Simulation summary

- hexafluoroacetylacetone (enol) adsorbed on α-cristobalite SiO2(101) with 2.4 OSiMe3 and 2.4 OH per nm², intact molecule, surface coverage 0.61 nm^-2: RPBE-D3//r2SCAN+rVV10 (remark: not checked against measurements; distant slab atoms move, so it may depend on the cell's size; one of several forms of this termination; at best metastable, as a reacted form is lower in r2SCAN+rVV10) adsorption energy (negative if bound) -0.46 eV
- SiHCl on Si-terminated Mo3Si(110): rev-vdW-DF2 (remark: some starts fell apart, so it may be short-lived) net Bader charge on the adsorbate -0.25 e, work function change on adsorption (one adsorbate per 1.35 nm²) 0.13 eV, highest harmonic wavenumber of the adsorbate 1533 cm-1
- a free-standing (101) film of 8 cation layers cut from polar orthorhombic (Pca21) ZrO2, polar axis c, 1×2 cell, with 1 × (F⁻ added on the positive face and O replaced by F on the negative face) per 74 Å² cell: one-shot HSE06 on r2SCAN+rVV10 orbitals and geometries (remark: not checked against measurements; the k-mesh can miss a band edge) electron affinity (from the bulk band edge, polarization's positive face) 2.53 eV, electron affinity (from the bulk band edge, polarization's negative face) 2.65 eV
- CH3C(N)NH(ads) on CoAl(110) with Al/Co termination: RPBE//rev-vdW-DF2 (remark: the same calculation in rev-vdW-DF2 missed its lab check) formation energy (against CH4(g), NH3(g) and H2(g)) 2.82 eV
- scission of surface-bound COOH into surface-bound CO and OH on Ru(10-15): harmonic transition-state theory on RPBE//rev-vdW-DF2 log10 of the forward rate constant in s⁻¹ (200 °C) 10.0, log10 of the forward rate constant in s⁻¹ (300 °C) 10.6, log10 of the forward rate constant in s⁻¹ (400 °C) 11.1, log10 of the backward rate constant in s⁻¹ (300 °C, per site at unit coverages) 2.9
- ZB gallium arsenide, Sr_Ga, q = -1, Sr relaxed off-site, no electron–phonon scattering, defect density 1e20 cm⁻³: r2SCAN + T-matrix and Boltzmann transport (remark: this method missed its lab check on dopants that give free carriers; rough, as an atom is too loosely held to be harmonic) mean phonon-defect scattering rate from the mass change alone (0.5 THz) 0.00074 ns⁻¹, mean phonon-defect scattering rate from the mass change alone (1 THz) 0.015 ns⁻¹, mean phonon-defect scattering rate from the mass change alone (1.5 THz) 0.14 ns⁻¹, mean phonon-defect scattering rate from the mass change alone (2 THz) 1.3 ns⁻¹, mean phonon-defect scattering rate from the mass change alone (3 THz) 2.2 ns⁻¹, mean phonon-defect scattering rate from the mass change alone (4 THz) 0.40 ns⁻¹
- TaAs (tantalum arsenide) (I41md, no. 109), free-standing (100) slab, 0.52 nm thick,, number of atomic layers N = 3: RPBE on rescaled r2SCAN geometries (remark: not checked against measurements) excess energy over the bulk crystal (0 K) 0.889 eV/atom, excess energy per nominal surface area (0 K) 2.08 J/m²
- amorphous oxide with a metal composition of In:Ga:Zn = 1:4:1, Ga atom (bonded to 4 O at 1.80 to 1.87 Å) (the higher in coupling of 2 such), defect-free quenched configuration #2: LAK on r2SCAN geometries (remark: such values missed their lab check; a learned potential made the glass) quadrupole coupling C_Q of ⁷¹Ga 16.7 MHz
- ZnInGaO4 (indium gallium zinc oxide) (R3m, no. 160), Mn_i: HSE (remark: a lower state may be missing; the guest may have taken a host atom's site; this method missed its lab check on levels) zero phonon line (hole capture at charge +2) 1.57 eV, relaxation energy (hole capture at charge +2) 1.97 eV
- dissociation of adsorbed Mo(PF3)6 into adsorbed Mo(PF3)5 and PF3 on the Si-terminated (112) surface of tetragonal MoSi2: optB88-vdW//rev-vdW-DF2 (remark: this method puts whole depositions too far uphill) reaction energy (each species adsorbed separately) -0.24 eV
- gas-phase dissociative ionization e⁻ + Rh(EtCp)(cod) → Rh(EtCp)⁺ + cod + 2 e⁻, cod: 1,5-cyclooctadiene: PBE0-D3(BJ)//ωB97X-D3(BJ) (remark: not checked against measurements) thermochemical threshold energy at 0 K 9.94 eV
- gaseous Sn(NH2)3, name: triamidotin: ωB97M-V//ωB97X-D3(BJ) change in the anion's energy on relaxing from the neutral's geometry -0.57 eV